Simulation summary

With r²SCAN, we obtain for Sn4Ge3C [P-43m] an electronic density of states near the Fermi level (within about 0.4 eV) of 0.126 states/eV per atom and an alloy formation enthalpy from the F-43m parent compounds SnC and SnGe of 158.6 meV atom⁻¹.